formula, case, functional, Bader charge of the S atom (defect charge 0) [e]
rock salt lead selenide, sulfur on the selenium site, r²SCAN+rVV10, -1.05